Computed values

1. 4H-SiC (space group P6₃mc), chlorine–hydrogen complex (Cl_C–Hᵢ), 4H polytype, charge -1, spin 1/2, on the hexagonal site of C, about C1 symmetry: r2SCAN on HSE06 geometries summed spin population Σρ(C) 0.32 electrons, summed spin population Σρ(Cl) 0.02 electrons, summed spin population Σρ(H) 0.00 electrons, summed spin population Σρ(Si) 0.66 electrons